transition-state theory with Eckart tunneling on CCSD(T)//ωB97X-D3(BJ) run on homogeneous gas-phase protolytic reaction between SiCl(CH3)(OCH3)2 and CH3OH producing SiCl(OCH3)3 and CH4 (remark: the same calculation in ωB97M-V missed its lab check on rates) finished: decadic logarithm of the reaction rate constant in cm³ per molecule per second at 100 °C in the high-pressure limit = -37.9, decadic logarithm of the reaction rate constant in cm³ per molecule per second at 200 °C in the high-pressure limit = -33.2, decadic logarithm of the reaction rate constant in cm³ per molecule per second at 300 °C in the high-pressure limit = -30.1, decadic logarithm of the reaction rate constant in cm³ per molecule per second at 400 °C in the high-pressure limit = -27.9